First-principles data

crystal	space group	case	theory	remark	A_iso(¹³C) [MHz]	axial component b of the carbon-13 hyperfine tensor (A∥ = a + 2b) [MHz]	spin density integrated over the atom's Voronoi cell [electrons]
4H-SiC	#186	defect pair of interstitial fluorine and a nitrogen atom occupying a carbon lattice site, 4H polytype, charge +1, spin 1/2, on the quasi-cubic site of C, about Cs symmetry, nucleus: C with 4 Si at 1.87 to 1.89 Å, 4.31 Å from the atom with the most spin	PBEsol on HSE06 geometries	this charge is never the stable one	4.53	0.20	0.001